According to DD-PBE0 on HSE06 geometries, the N–vacancy complex (NO–VMg) in MgO (magnesium oxide) [Fm-3m] (charge 0, spin 1/2, about Cs symmetry, nucleus: Mg with 5 O at 1.96 to 2.14 Å and 1 N at 2.10 Å, 2.1 Å from the atom with the most spin) (remark: this charge is never the stable one) has an e²qQ/h for ²⁵Mg of -5.98 MHz and a spin density integrated over the atom's Voronoi cell of 0.031 electrons.
According to DD-PBE0 on HSE06 geometries, Mg on Hf's site next to Ti on Hf's site in HfO2 [Pca21] (charge -1, spin 1/2, about C1 symmetry, nucleus: Mg with 7 O at 2.08 to 2.46 Å, part of the defect, 2.08 Å from the atom with the most spin) (remark: this charge is never the stable one; the electron may be partly the host's own) has an e²qQ/h for ²⁵Mg of 9.34 MHz and a spin density integrated over the atom's Voronoi cell of -0.005 electrons.
At the HSE06 level, the Mg–Ti complex (MgSi–TiSi) in 4H-silicon carbide (4H polytype, charge 0, spin 1, on the quasi-cubic site of Si and the quasi-cubic site of Si, about C1 symmetry, nucleus: Mg with 4 C at 2.04 to 2.14 Å, part of the defect, 2.14 Å from the atom with the most spin) (remark: the ground state is unsure) shows an e²qQ/h for ²⁵Mg of -14.4 MHz, a η of 0.08, a spin density integrated over the atom's Voronoi cell of 0.101 electrons, a PAW-sphere s spin population of the atom of -0.007 electrons, a site-projected net spin of p character (PAW sphere) of 0.035 electrons and a Nd↑ − Nd↓ in the atom's PAW sphere of 0.013 electrons.